Calculated properties

formula, space group, functional, remark, formation energy from the elements [eV/atom], measured
HfCl3 (hafnium(III) chloride), P6_3/mcm, LDA, doubtful: it includes the strain energy of another functional's geometry, -1.9, HfCl3 (phase not stated): formation enthalpy = -778 kJ/mol
Fe2Pb2O7, Ima2, PBE+U, -, -1.4, -
ordered Si0.25Ge0.75, Cm, r2SCAN, doubtful: it includes the strain energy of another functional's geometry, 0.0, -
In3Al2N4Sb, Cm, PET-OMAD-S (machine-learned potential), -, -0.2, -
IrWS, Pmn21, LDA, -, 0.1, -
LiHS, Ama2, r2SCAN, -, -0.9, LiHS (phase not stated): formation enthalpy = -254.4 kJ/mol
ZrCl3 (zirconium(III) chloride), P6_3/mcm, LDA, doubtful: it includes the strain energy of another functional's geometry, -2.0, "ZrCl3 (phase not stated): formation enthalpy = -179 kcal/mol, or -1.94 eV/atom (single crystal, 298.15 K)"
ordered Ba0.5Sr0.5Hf0.5Ti0.5O3, Pmmm, WC, -, -3.5, -
HfGeSi2O8, I-4m2, MS2, doubtful: it includes the strain energy of another functional's geometry, -2.6, -
SnPtS4, C2/m, PBE+D3(BJ), -, -0.5, -
TiSiC2, Ima2, PBEsol, -, -0.1, -
In3V3N8, P-6, PBE, -, -0.2, -